| Crystal | Symmetry | System | Theory | Remark | Result |
|---|---|---|---|---|---|
| Ti<sub>4</sub>V<sub>2</sub>C<sub>3</sub>N<sub>3</sub> | No. 156 | - | r²SCAN | - | electronic density of states near the Fermi level (within about 0.4 eV) 0.429 states/eV per atom |
| ordered WGe<sub>0.5</sub>Si<sub>1.5</sub> | No. 11 | neutral vacancy on the Ge sublattice (V<sub>Ge</sub>), 24-atom host supercell | HSE | - | electronic density of states near the Fermi level (within about 0.4 eV) 0.292 states/eV per atom |
| NbSe2 | P63/mmc | Co substituting for Nb (site 2 of 2), 1 in 12 | r2SCAN+rVV10 | doubtful | electronic density of states near the Fermi level (within about 0.4 eV) 0.464 states/eV per atom; M<sub>tot</sub> per cell 3.87 μB |
| TaW<sub>3</sub>Se<sub>6</sub>Te<sub>2</sub> | No. 187 | Nb replacing W (Nb<sub>W</sub>) (next to 3 Se and 3 Te), 1 in every 9 substituted | r²SCAN | - | electronic density of states near the Fermi level (within about 0.4 eV) 0.334 states/eV per atom |
| TaCr2 | Fd-3m | - | rev-vdW-DF2 | - | electronic density of states near the Fermi level (within about 0.4 eV) 1.083 states/eV per atom |
| α-dicobalt silicide | - | - | HSE | - | electronic density of states near the Fermi level (within about 0.4 eV) 0.335 states/eV per atom; spin polarisation of the electronic states near the Fermi level -28.33 %; largest atomic spin magnetic moment 1.420 μB |
| TaMo<sub>3</sub>Se<sub>6</sub>Te<sub>2</sub> | No. 1 | neutral vacancy on the Se sublattice (V<sub>Se</sub>) (site 5 of 6), 24-atom host supercell | r2SCAN+rVV10 | - | electronic density of states near the Fermi level (within about 0.4 eV) 0.149 states/eV per atom |
| Ti<sub>8</sub>Al<sub>2</sub>C<sub>3</sub>N<sub>3</sub> | No. 156 | Nb replacing Ti (Nb<sub>Ti</sub>) (site 4 of 8), 4.17% Nb doping | HSE | - | electronic density of states near the Fermi level (within about 0.4 eV) 0.311 states/eV per atom |